{"compound": "Mn substituting for Ni at the coincidence interface of NiAl(110) with Ta-terminated WC-type TaN(0001)", "system": "one solute atom per 1.51 nm², matched at 13:20 surface cells, rotated by 16.1°, TaN strained by 1.5% and -0.6%", "method": "r2SCAN", "remark": "this method missed its lab check; an idealized interface, with no sites tried inside the TaN; the host has moments that may be an artifact; the conductor would break within itself first", "Rice-Wang change in the work of separation per solute atom (negative if embrittling) (solute on the TaN fracture surface) [eV]": 0.23, "change in the work of separation per area (solute on the TaN fracture surface) [J/m²]": 0.02}
{"compound": "amorphous AlOF", "system": "ligand transfer F* + CCl4 → Cl* + CFCl3, which hands Cl to a top Al atom (originally bonded to 4 F and 2 O), 1.39 nm² cell", "method": "RPBE//r2SCAN+rVV10", "remark": "r2SCAN+rVV10 missed its lab check on barriers; a higher saddle may lie on the way; includes a rearrangement after desorption; one site of one small amorphous model; the starting site has a lower form", "overall barrier (largest rise from any state to a later one, desorption included) [eV]": 1.73}
{"compound": "SiMe3(NMe2) adsorbed on Si(111), with one OH on each top Si atom", "system": "undissociated, 0.87 molecules/nm²", "method": "ωB97M-V//r2SCAN+rVV10", "remark": "not checked against measurements; an idealized termination", "adsorption energy (negative if bound) [eV]": -0.72}
{"compound": "amorphous In-Ga mixed oxide with a molar In-to-Ga ratio of 2:1", "system": "O atom (neighbours In at 2.10 Å (which has 5 O), In at 2.11 Å (6 O), In at 2.15 Å (6 O); 3.66 Å from the defect) at interstitial H (charge -1; as H on metal; nearest metals Ga at 1.7 Å, In at 1.9 Å, In at 2.9 Å, In at 3.2 Å and Ga at 3.6 Å)", "method": "LAK on r2SCAN geometries", "remark": "such values missed their lab check; a learned potential made the glass; usually not the lowest form at this charge", "quadrupole coupling C_Q of ¹⁷O [MHz]": 4.34, "field-gradient asymmetry η": 0.26}
{"compound": "HNMe2 adsorbed on α-quartz SiO2(0001) with 9.7 F per nm²", "system": "undissociated, 0.70 molecules/nm²", "method": "ωB97M-V//r2SCAN+rVV10", "remark": "not checked against measurements", "adsorption energy (negative if bound) [eV]": -0.93}
{"compound": "the reaction N2H4* → NH2NH* + H* on Ir(111) precovered with 2.9 PF3 per nm²", "system": "1.03 nm² cell", "method": "r2SCAN+rVV10//rev-vdW-DF2", "remark": "the same calculation in rev-vdW-DF2 missed its lab check on clean surfaces' barriers; any barrier to entering the layer is left out", "energy of the transition state relative to the gas-phase reactant [eV]": -1.17}
{"compound": "2H-AlN", "system": "complex of a vacant nitrogen site and the hydrogen interstitial (Va_N–Hᵢ), charge -2, Cs symmetry, local vibrational mode: the highest of 3", "method": "r2SCAN", "harmonic wavenumber [cm-1]": 2119, "harmonic wavenumber (D in place of the defect's H) [cm-1]": 1512}
{"compound": "pristine Co(0001)", "system": "W atom (in F5W; bonded to 5 F, and to Co of the surface) of the adsorbed product of the step WF6 → WF5* + F*, at a coverage of 1.19/nm²", "method": "PBEsol ΔSCF on r2SCAN+rVV10 geometries", "remark": "not checked against measurements; the product may have lower forms; about the mean of a spin-split line; less sure for a transition metal in a compound", "core-level W 4f7/2 binding-energy shift (relative to W bonded to 6 F in gaseous WF6, after adding the adsorbate-free surface's work function) [eV]": -6.42}
{"compound": "hydrogen interstitial (H_i) in a-In-Sn-Zn-O with In:Sn:Zn = 4:1:1", "system": "averaged over sites", "method": "HSE06", "remark": "a learned potential made the glass; not checked against measurements; leaves out levels buried in the valence band, so may be too shallow; some of its traps are shallow in r2SCAN, and may ionise in a larger cell", "filled Kohn-Sham defect level relative to the conduction band minimum (charge -1, as a hydroxyl beside two trapped electrons) [eV]": -0.58}
{"compound": "aqueous cleavage of the Si-O bond of Si(OH)₃-OSi(CH₃)₃ (a cluster model of a silylated oxide or low-k film) by F⁻", "system": "3 additional explicit water molecules, 1 M etchant, associative mechanism", "method": "PBE0-D3(BJ)/SMD//B3LYP-D4", "remark": "this method missed its lab check", "Gibbs energy of the reactant complex relative to the separated reactants (25 °C) [kJ/mol]": 7.4, "Gibbs energy of the first transition state relative to the separated reactants (Si-F forms, 25 °C) [kJ/mol]": 57.8, "Gibbs energy of the intermediate relative to the separated reactants (adduct, 25 °C) [kJ/mol]": 43.2, "Gibbs energy of the second transition state relative to the separated reactants (Si-O breaks, 25 °C) [kJ/mol]": 76.1, "Gibbs energy of the product complex relative to the separated reactants (25 °C) [kJ/mol]": 34.2}
{"compound": "alpha-GaN", "system": "complex of nitrogen-site fluorine and gallium-site lithium (F_N–Li_Ga), charge 0, atom: N with 3 Ga at 1.88 to 1.90 Å and 1 Li at 1.97 Å, 2.0 Å from the defect", "method": "PBEsol ΔSCF on r2SCAN geometries", "remark": "such values missed their lab check", "core-level N 1s binding-energy shift (relative to the perfect crystal) [eV]": -1.01}
{"compound": "amorphous In-Zn oxide (In:Zn = 1:5)", "system": "Zn atom (bonded to 4 O; 3.67 Å from the defect) at interstitial H (charge -1; as H on metal; nearest metals Zn at 1.7 Å, Zn at 1.7 Å, Zn at 2.6 Å, In at 2.6 Å and In at 3.3 Å)", "method": "r2SCAN", "remark": "such values missed their lab check; a learned potential made the glass; usually not the lowest form at this charge", "quadrupole coupling C_Q of ⁶⁷Zn [MHz]": -22.7, "field-gradient asymmetry η": 0.60}
{"compound": "La-substituted Pbca ZrO₂ (antipolar orthorhombic), La/(all cations) = 6.25%, compensating O vacancy site fraction = 1.56%", "system": "epitaxially strained to the (001) plane of the polar phase at -2% biaxial strain, in its own lowest-energy orientation, single Zr₃₀La₂O₆₃ SQS", "method": "r2SCAN+rVV10", "remark": "not checked against measurements", "energy relative to the polar Pca21 film [meV per formula unit]": -34.0}
{"compound": "amorphous indium gallium zinc oxide with an atomic ratio of In:Ga:Zn = 1:3:2", "system": "O atom (bonded to 1 In, 1 Ga and 2 Zn; 2.36 Å from the defect) at an O vacancy holding one H (charge -1; as H on metal; the missing O was bonded to 2 Ga and 1 Zn; nearest metals Ga at 1.6 Å, Zn at 1.7 Å, Ga at 1.9 Å, Ga at 2.9 Å and Zn at 3.4 Å)", "method": "r2SCAN", "remark": "such values missed their lab check; a learned potential made the glass; it may ionize in a larger cell; metals trap two of the electrons, and in HSE06 such forms are almost never as stable as charge +1", "quadrupole coupling C_Q of ¹⁷O [MHz]": -2.82, "field-gradient asymmetry η": 0.17}
{"compound": "bixbyite In2O3", "space_group": "Ia-3", "system": "interstitial Pt", "method": "HSE06", "remark": "a lower state may be missing; spin-orbit coupling matters here, and is left out; less sure for a partly filled d or f shell; the host's gap may be too narrow; this method missed its lab check", "transition level above valence band (+4/+2) [eV]": 1.27, "transition level below conduction band (+4/+2) [eV]": 1.34}
{"compound": "3C-GaP", "system": "complex of phosphorus-site oxygen and phosphorus-site sulfur (O_P–S_P), charge +1, spin 1/2, about Cs symmetry, nucleus: S with 4 Ga at 2.42 to 2.46 Å, part of the defect, 2.46 Å from the atom with the most spin", "method": "HSE06", "remark": "this charge is never the stable one; the isotropic part lacks core polarization", "principal ³³S hyperfine value (smallest in size) [MHz]": 22.2, "principal ³³S hyperfine value (middle in size) [MHz]": 22.7, "principal ³³S hyperfine value (largest in size) [MHz]": 34.9}
{"compound": "Ca-Ti co-doped wurtzite GaN with 16.7% Ca and 16.7% Ti on the cation sites", "system": "(0001) film, 0% biaxial strain, Ga₃₂Ca₈Ti₈N₄₈ SQS cell, homogeneous polarization switching via the h-BN-like structure", "method": "HSE06 on r2SCAN+rVV10 geometries", "remark": "not checked against measurements", "switching barrier [meV per formula unit]": 394.0}
{"compound": "bare Mo(110) surface", "system": "band of the rock of CH3 bonded to three Mo (the higher in wavenumber of 2 such; one mode per cell) at the reacting site after the step InMe3 → InMe2* + Me*, slab model with a cell area of 1.1 nm²", "method": "r2SCAN+rVV10", "remark": "not checked against measurements; the product may have lower forms", "infrared intensity (per cell, field normal to the surface) [km/mol]": 0.0}
{"compound": "lone aluminum adatom at a B step on Al(111) whose edge has zinc in every second site", "method": "transition-state theory on r2SCAN+rVV10", "remark": "this method missed its lab check on barriers; the adatom is metastable, as it's lower once it enters or rearranges the surface; the added element's arrangement is assumed; only a scale, as the barrier is under 3 kT", "rate per path of hopping on the terrace (250 °C) [s⁻¹]": 2.7e+11, "rate per path of hopping on the terrace (400 °C) [s⁻¹]": 4.7e+11}
{"compound": "amorphous In-Ga-Zn oxide (In:Ga:Zn = 3:2:1)", "system": "O atom (bonded to 1 In and 2 Ga at 1.91 to 2.29 Å), defect-free, quenched sample 4", "method": "r2SCAN", "remark": "such values missed their lab check; a learned potential made the glass; the sign means little, as η is near 1", "quadrupole coupling C_Q of ¹⁷O [MHz]": -4.48, "field-gradient asymmetry η": 0.99}
{"compound": "an extra Li atom in amorphous TiSi", "system": "relaxed from the largest voids, mean over sites", "method": "r2SCAN", "remark": "a learned potential made the glass", "Bader charge of Li (at the easiest hop's saddle) [e]": 0.80, "Bader volume of Li (at the easiest hop's saddle) [Å³]": 2.9, "magnetic moment of Li (at the easiest hop's saddle) [μB]": 0, "distance from Li to its nearest atom (at the easiest hop's saddle) [Å]": 2.26}
{"compound": "hydroxylated rutile SnO₂(110) with 4.7 terminal and 4.7 bridging OH per nm²", "system": "adsorbed product of the step O-H* + GaEt3 → O-GaEt2* + C2H6, at a coverage of 0.78/nm²", "method": "r2SCAN on r2SCAN+rVV10 geometries", "remark": "the product may have lower forms", "shift of the vacuum level by the adsorbate (relative to the adsorbate-free surface) [eV]": -0.11}
{"compound": "monoclinic HfO2", "space_group": "P21/c", "system": "Cu on Hf's site, charge -2, 1 unpaired electron, Cu relaxed off the site, no free-carrier scattering, 1e20 defects/cm³", "method": "PBEsol (partly with r2SCAN force constants) + T-matrix and Boltzmann transport", "remark": "the same calculation in r2SCAN missed its lab check on dopants that give free carriers; the defect's scattering is probably a little low; leaves out scattering by the defect's spin or reorientation; the host's anharmonic force constants fit less well than usual", "mean phonon-defect scattering rate from the force-constant change alone (1.5 THz) [ns⁻¹]": 15, "mean phonon-defect scattering rate from the force-constant change alone (2 THz) [ns⁻¹]": 90, "mean phonon-defect scattering rate from the force-constant change alone (3 THz) [ns⁻¹]": 77, "mean phonon-defect scattering rate from the force-constant change alone (4 THz) [ns⁻¹]": 77, "mean phonon-defect scattering rate from the force-constant change alone (6 THz) [ns⁻¹]": 95, "mean phonon-defect scattering rate from the force-constant change alone (8 THz) [ns⁻¹]": 100}
{"compound": "β-Si₃N₄(0001) surface terminated with 6.0 NH₂ and 6.0 NH per nm²", "system": "band of the rock of NH2 bonded to Si (the lower in wavenumber of 2 such; one mode per cell) at the reacting site after the step Ru(chd)(CO)3 → Ru(chd)(CO)2* + CO (chd = 1,3-cyclohexadiene), slab model with a cell area of 1.5 nm²", "method": "r2SCAN+rVV10", "remark": "the product may have lower forms", "share of the named motion in the band [%]": 78}
{"compound": "short-circuited Ru(0001)/Pca2_1-Hf₀.₅Zr₀.₅O₂(111)/Ru(0001) heterostructure", "system": "6 cation planes thick, ordered alloy, hcp Ru strained to fit the film, single domain, polarization counted from cubic fluorite, with Ga in place of all the outermost cations and 1/2 O removed for each outermost cation at its top interface", "method": "PBEsol with a finer k-mesh on r2SCAN+rVV10 geometries", "remark": "not checked against measurements; an interface reacted", "energy difference between the polarities (polarized up minus down) [J/m²]": -0.63}
{"compound": "clean InP(110)", "system": "surface In atom (bonded to 3 P, and to Cl of the adsorbate; 0.3 Å below the adsorbate-free surface's top heavy atom) beside reacted SiHCl3 (split into Cl2HSi (on P) and Cl (on In)), at a coverage of 0.68/nm²", "method": "HSE06 ΔSCF on r2SCAN+rVV10 geometries", "remark": "its lab check passed, but had no case like this; other products may be lower", "core-level In 3d5/2 binding-energy shift (relative to the substrate's own line) [eV]": 0.10}
{"compound": "amorphous In-Zn mixed oxide with a molar In-to-Zn ratio of 5:1", "system": "O atom (bonded to 3 In; to 4 In without the defect; 2.71 Å from the defect) at an O vacancy (charge 0; the missing O was bonded to 2 In and 1 Zn; nearest metals Zn at 1.7 Å, In at 2.1 Å, In at 2.5 Å, Zn at 2.7 Å and In at 3.0 Å)", "method": "LAK on r2SCAN geometries", "remark": "such values missed their lab check; a learned potential made the glass; it may ionize in a larger cell", "quadrupole coupling C_Q of ¹⁷O [MHz]": 3.56}
{"compound": "amorphous InGaZnO₄ with 6.9 OH/nm²", "system": "band of the rock of CH3 bonded to C (mixed with the C-C stretch of CH3 bonded to C; the 3rd highest in wavenumber of 4 such; 2 modes per cell) at the reacting site before the step O-AlMe(OiPr)* + H2O → O-Al(OH)(OiPr)* + CH4 (earlier: AlMe2(OiPr) monomer binds at O-H and loses Me as CH4), slab model with a cell area of 1.2 nm²", "method": "r2SCAN+rVV10", "remark": "such values missed their lab check in r2SCAN+rVV10; one small patch, and a learned potential made the glass", "harmonic wavenumber of the band's lowest mode [cm-1]": 933, "harmonic wavenumber of the band's highest mode [cm-1]": 946}
{"compound": "dissociation of adsorbed O₃ into adsorbed O₂ and O on CH₂CHCH₂-precovered Rh(211) (2.8 CH₂CHCH₂ per nm²)", "system": "periodic surface cell of 1.07 square nanometres", "method": "rev-vdW-DF2", "remark": "this method missed its lab check on clean surfaces' barriers; the layer rearranges into a higher form than its reference, and a lower one may exist; no saddle, as the path falls straight to the products; the top lies below the separated reactants or products", "energy of the proposed path's top above the separately adsorbed products [eV]": 2.47, "energy of the proposed path's top relative to the gas-phase reactant [eV]": -2.77}
{"compound": "palladium (111) surface, bare before adsorption, with 1.3 × 10¹⁴ Br atoms/cm² adsorbed", "system": "in-plane supercell area: 0.79 nm2", "method": "r2SCAN+rVV10", "remark": "from a provisional projection; its electronic state is in doubt; r2SCAN+rVV10's magnetism here may be an artefact", "mean Br-Pd ICOHP (added Br bonded to 3 Pd, in an fcc hollow) [eV]": -1.59, "mean Br-Pd bond order ICOBI (added Br bonded to 3 Pd, in an fcc hollow)": 0.26}
{"compound": "Al(CH₃)₂Cl* dissociating to Al(CH₃)Cl* + CH₃* on Al/Cu-terminated θ-CuAl₂ (101)", "method": "RPBE//rev-vdW-DF2", "remark": "this method puts whole depositions too far uphill", "reaction energy (each species adsorbed separately) [eV]": 0.03}
{"compound": "amorphous In-Zn mixed oxide with a molar In-to-Zn ratio of 2:1", "system": "O atom (bonded to 1 In and 2 Zn; to 2 In and 2 Zn without the defect; 2.11 Å from the defect) at an O vacancy holding two H (charge 0; as two H on metals; the missing O was bonded to 1 In and 2 Zn; nearest metals Zn at 2.0 Å, In at 2.1 Å, Zn at 2.3 Å, In at 3.4 Å and In at 3.4 Å)", "method": "LAK on r2SCAN geometries", "remark": "such values missed their lab check; a learned potential made the glass", "quadrupole coupling C_Q of ¹⁷O [MHz]": 4.31}